First-principles data

We ran rigid-ion Morse (force field) on trigonal BaSr₂Ti₃O₉ (space group P-3m1) (uniaxially strained by +0.8% along [11-20]) and found that its cell volume per atom is 12.4 Å3/atom.
When InAlO3 (space group R3c) is calculated with PBEsol, the cell volume per atom is 10.2 Å3/atom.
When orthorhombic Co₄Ni (space group Immm) ((100) biaxial strain, ε_∥ = +2%, ε_⊥ = 0) is calculated with EAM (force field), the strain energy is 14.41 meV per atom and the direction-averaged in-plane stress σ_ip (positive for tension) is 9.783 GPa.
We ran SOGGA11 on tetragonal MgScSn₆ (space group P4/mmm) (remark: doubtful) and found that its density of states within about 0.2 eV of the Fermi energy is 0.445 states/eV per atom.
We ran LDA on monoclinic C₂Cl₃N (space group P2₁/c) (at a pressure of 1.5 GPa) and found that its electron effective mass is 1.11 m₀.
When tetragonal NaLiHgTe₂ (space group I-4m2) is calculated with HSE06, the calculated energy band gap is 1.03 eV.
We ran PET-OMat-S (machine-learned potential) on tetragonal Nb₈Cu (space group I4/mmm) and found that its formation enthalpy is 0.04 eV atom⁻¹.
When orthorhombic Hf₄Zr₂CoBi₂ (space group Amm2) is calculated with PBEsol, the formation enthalpy is -0.37 eV atom⁻¹.
We ran r²SCAN on trigonal Ta₅W (space group P-3m1) and found that its cell volume per atom is 17.7 Å3/atom.
We ran HSE06 on trigonal Au₅In₄Bi (space group P3m1) and found that its formation enthalpy is -0.10 eV atom⁻¹.
We ran HSE06+D3 on triclinic CH₃F₂NOS (space group P-1) (biaxially strained by -1% in the (100) plane) and found that its calculated direct gap E_g,dir is 7.058 eV, its strain energy is 0.214 meV per atom and its direction-averaged in-plane stress σ_ip (positive for tension) is -0.092 GPa.
We ran PET-OMAD-S (machine-learned potential) on In4NP2As (space group Pm) and found that its softest optical mode frequency at q = 0 (negative if unstable) is 37.89 cm-1.
We ran r2SCAN+rVV10 on trigonal MnN₂O₂ (space group P-3m1) and found that its maximum local spin moment is 2.973 Bohr magnetons.
We ran HSE06 on CrCu5 (space group Cm) and found that its magnetic moment is 0.00 μB per atom.
We ran PBEsol on tetragonal MgY₂ (space group I4/mmm) (fixed MgLa₂ cell) and found that its Debye temperature from elastic constants is 248.0 K.
When tetragonal Hf₂MnPt₉ (space group P4/mmm) (moments aligned ferromagnetically) is calculated with PBEsol, the length of lattice vector a is 3.954 angstrom, the lattice constant c is 11.84 angstrom, the ρ is 19.45 g/cm^3 and the mean nearest-neighbour distance is 2.777 angstrom.
When Hf3O5 (space group C2/c) (on the lattice of Ti3O5) is calculated with WC (remark: doubtful: the average over energy may be far from the value at the Fermi level itself, and can even change the other way), the density of states within about 0.4 eV of the Fermi energy is 0.273 states/eV per atom.
We ran PBEsol on rhombohedral SrIn₂CdCl₆ (space group R3) (fixed CaIn₂CdCl₆ cell) and found that its mean nearest-neighbour distance is 2.698 angstrom and its mean Sr-site bond distance (CN = 6) is 2.799 angstrom.
When tetragonal SrPdSb₃ (space group I4mm) is calculated with AM05, the density of states within about 0.2 eV of the Fermi energy is 0.406 states/eV per atom.
We ran r²SCAN on orthorhombic ZrTiSi (space group Pnma) and found that its density of states within about 0.4 eV of the Fermi energy is 0.874 states/eV per atom.
We ran PET-OMat-S (machine-learned potential) on rhombohedral Fe₃CoS₆ (space group R-3) and found that its formation enthalpy is -0.35 eV atom⁻¹.
When monoclinic ordered Zn₀.₂Hg₀.₈Se₀.₄Te₀.₆ (space group Cm) is calculated with Stillinger-Weber (force field), the cell volume per atom is 30.1 Å3/atom.
When orthorhombic FeCoPCl (space group Pmm2) is calculated with LDA (remark: doubtful: it includes the strain energy of another functional's geometry), the formation enthalpy is -0.28 eV atom⁻¹.
We ran SCAN+rVV10 on tetragonal LiZn₂AlSe₄ (space group I-4) and found that its reciprocal of the direction-averaged inverse hole effective mass is 0.480 m₀.